First-principles data

* amorphous SiO2 with 4.1 OH per nm², band of the Si-O stretch of OH bonded to Si (mixed with the motion of the slab's own bonds; the lower in wavenumber of 2 such; 2 modes per cell) at the reacting site after the step O-H* + SiH3(NiPr2) → O-SiH3* + HNiPr2, 1.5 nm² cell: rev-vdW-DF2 (remark: not checked against measurements; one small patch, and a learned potential made the glass; the product may have lower forms) out-of-plane IR intensity per cell 21 km/mol